First-principles data

With DFT-PBEsol, we obtain for the point defect V(Co)[0] in Ta-Nb-Co compound TaNbCo4 (space group F-43m) (24-atom cell) an average outward displacement of the defect's nearest neighbors of -0.060 Å and a largest host-atom relaxation distance of 0.065 Å. With SevenNet-l3i5 (machine-learned potential), we obtain for the copper cobalt aluminum selenide CuCo4AlSe8 (space group F-43m) a formation energy of -0.4 eV/atom.